Computed values

Crystal & System & Functional & Remark & Result \\
\hline
cubic diamond (carbon) & substitutional Na impurity, charge -2, spin 1/2, about C3v symmetry, nucleus: C with 3 C at 1.47 Å and 1 Na at 1.86 Å, with the most spin & PBEsol on HSE06 geometries & not a gapped ground state in this method & A_iso(¹³C) 23.6 MHz; dipolar part of the ¹³C hyperfine interaction, (A∥ − A_iso)/2 35.3 MHz; spin-up minus spin-down electron count in the atom's Voronoi cell 0.280 electrons \\
4H-silicon carbide & In atom occupying a Si lattice site, 4H polytype, charge 0, spin 1/2, on the hexagonal site of Si, about C1 symmetry, nucleus: C with 4 Si at 1.88 to 1.89 Å, 6.39 Å from the atom with the most spin & r2SCAN on HSE06 geometries & in a test radical the isotropic part was over 25% off the all-electron value & A_iso(¹³C) 13.3 MHz; dipolar part of the ¹³C hyperfine interaction, (A∥ − A_iso)/2 8.54 MHz \\